Calculated properties

the aqueous cleavage of the Si-N bond of SiCl(OH)2-NHSiH3 (a cluster model of nitride with leftover Cl) by OH⁻ (3 further explicit waters, etchant at 1 mol/L, associative path) was studied in PBE0-D3(BJ)/SMD//B3LYP-D4 (remark: this method missed its lab check; the change with temperature is unreliable; a lower path may exist; ωB97M-V's Si-N barriers are far below those from measured etch rates), where its log10 of the Eyring rate constant per bond (s⁻¹) at 80 °C and 1 M etchant equals 2.8.